Computed values

Q: What does DFT-r2SCAN give for BaMgAsF (space group P4/nmm)?
A: The rms displacement at 298 K (Ba, c) is 0.104 Å, the rms displacement at 298 K (Ba, perpendicular to c) is 0.098 Å, the rms displacement at 298 K (Mg, c) is 0.109 Å, the rms displacement at 298 K (Mg, perpendicular to c) is 0.091 Å, the rms displacement at 298 K (As, c) is 0.099 Å and the rms displacement at 298 K (As, perpendicular to c) is 0.089 Å.